First-principles data

GaNbC2 (space group #186), neutral native Nb interstitial, 32-atom cell, from the pure elements by MACE-MPA-0 (machine-learned potential) => formation energy E_f -0.9 eV
Si3CGe2 (space group #156), neutral native C interstitial, 24-atom cell, from the pure elements by DFT (r2SCAN) (remark: doubtful: it includes the strain energy of another functional's geometry) => formation energy E_f 1.5 eV
Al3P2As (space group #156), neutral As vacancy, 24-atom cell, from the pure elements by SevenNet-0 (machine-learned potential) => formation energy E_f 3.5 eV
WTiC2 (space group #166), neutral W vacancy, 28-atom cell, from the pure elements by WC (remark: doubtful: it includes the strain energy of another functional's geometry) => formation energy E_f 3.6 eV
GeSi2N4 (space group #6), neutral N vacancy (site 8 of 8), 28-atom cell, from the pure elements by DFT (LDA) (remark: doubtful: it includes the strain energy of another functional's geometry) => formation energy E_f 5.9 eV
TaSiC2 (space group P63mc), neutral Li interstitial, 32-atom cell, from the pure elements by PET-MAD-S 1.6 (machine-learned potential) => formation energy E_f 0.8 eV
GeSi9 (space group R3m), neutral Ge-on-Si antisite (site 3 of 9), 30-atom cell, Ge-rich by r²SCAN+rVV10 (remark: doubtful: it includes the strain energy of another functional's geometry) => formation energy E_f 0.0 eV
Hf3ZrO8 (space group #25), neutral Hf vacancy (site 1 of 2), 24-atom cell, from the pure elements by DFT (PBEsol) => formation energy E_f 16.6 eV